DFT results

Calculations on the C(O)-Nb(Hf) complex in monoclinic hafnium dioxide (P2₁/c) (charge -1, on the O site with 4 Hf at 2.14 to 2.25 Å, atom: Hf with 6 O at 2.05 to 2.27 Å and 1 C at 2.20 Å, 2.2 Å from the defect) with r2SCAN ΔSCF (remark: such values missed their lab check, which had only other elements; the frozen core may make Hf's shifts 10 to 20% too large) yield a Hf 4f binding energy shift with respect to the pristine bulk of -0.86 eV, an initial-state component of the hafnium 4f XPS chemical shift, referenced to the defect-free host of -0.59 eV and a final-state term of the Hf 4f CLS (referenced to the defect-free bulk) of -0.27 eV. Calculations on a Hf atom (bonded to 6 O at 1.94 to 2.56 Å; 2.5 Å from the defect's centre; 1.3 Å into the orthorhombic Hf0.5Zr0.5O2 from the interface) at an O vacancy (charge 0; 3.0 Å into the orthorhombic Hf0.5Zr0.5O2 from the interface) in a stack of orthorhombic Hf0.5Zr0.5O2(100) on amorphous SiO2 with r2SCAN ΔSCF on HSE06 geometries (remark: atoms' shifts narrowly missed their lab check; one small model of the interface; the alloy is an ordered stand-in; the frozen core made Hf's shifts 21% too large in test molecules) yield a ΔBE (Hf 4f, same atom, with defect minus without) of -0.66 eV. With r2SCAN ΔSCF, we obtain for the F(O)-La(Hf) complex in zircon-type hafnium(IV) silicate (charge 0, atom: Hf with 7 O at 2.06 to 2.34 Å and 1 F at 2.43 Å, 2.4 Å from the defect) (remark: such values missed their lab check, which had only other elements; the frozen core may make Hf's shifts 10 to 20% too large) a Hf 4f binding energy shift with respect to the pristine bulk of 0.32 eV, an initial-state component of the hafnium 4f XPS chemical shift, referenced to the defect-free host of 0.29 eV and a final-state term of the Hf 4f CLS (referenced to the defect-free bulk) of 0.03 eV. Calculations on a Hf atom (bonded to 6 O at 1.95 to 2.34 Å; 2.5 Å from the defect's centre; 0.6 Å into the amorphous HfO2 from the SiO2/HfO2 interface nearest the channel's upper face) at an O vacancy (charge +2; 1.6 Å into the amorphous HfO2 from the SiO2/HfO2 interface nearest the channel's upper face) in a stack of HfO₂-on-SiO₂ dielectric stack on the (001) surface of silicon with HSE06 ΔSCF (remark: atoms' shifts narrowly missed their lab check; one small model of the interface; includes a wider rearrangement of the stack; atoms move off their sites; the defect has rebonded away from its first site; a final state kept from drawing electrons into an empty level; the frozen core made Hf's shifts 21% too large in test molecules) yield an EB − ⟨EB⟩ for Hf 4f (average taken inside the amorphous HfO₂ without the defect) of 0.10 eV.